{"compound": "a-SiO2 terminated by OH at an areal density of 4.1 nm⁻²", "system": "band of the O-H stretch of OH bonded to Hf (the higher in wavenumber of 2 such; one mode per cell) at the reacting site before the step O-H* + O-Hf(OH)3* → (O)2Hf(OH)2* + H2O (earlier: HfCl4 binds at O-H and loses Cl as HCl, then H2O replaces the grafted group's Cl with OH, releasing HCl (three times)), in-plane cell area of 1.5 nm²", "method": "rev-vdW-DF2", "remark": "such values missed their lab check in r2SCAN+rVV10; one small patch, and a learned potential made the glass", "harmonic wavenumber [cm-1]": 3818}
{"compound": "(0001)-oriented β-Si3N4 with 6.0 OH and 6.0 NH surface species per nm²", "system": "band of the N-H stretch of weakly hydrogen-bonded NH bonded to two Si (one mode per cell) at the reacting site after the step O-H* + HfCl4 → O-HfCl3* + HCl, in-plane cell area of 1.5 nm²", "method": "HSE06-D3(BJ)", "remark": "such values missed their lab check in r2SCAN+rVV10; the product may have lower forms", "harmonic wavenumber [cm-1]": 3538}
{"compound": "H-terminated Si(001)-(2×1)", "system": "band of the bend of SnH bonded to three Si (2 modes per cell) at the reacting site before the step H* + H* → H2(g) (at neighbouring atoms of two dimers in one row (Si-H and Sn-H)), in-plane cell area of 2.4 nm²", "method": "DFT (PBEsol)", "harmonic wavenumber (intensity-weighted mean) [cm-1]": 437}
{"compound": "pristine Ir(111)", "system": "band of the symmetric Ir-O stretch of O bonded to three Ir (one mode per cell) at the reacting site after the step MoO2Cl2 → MoOCl2* + O*, in-plane cell area of 1.0 nm²", "method": "rev-vdW-DF2", "remark": "such values missed their lab check in r2SCAN+rVV10; the product may have lower forms", "harmonic wavenumber [cm-1]": 518}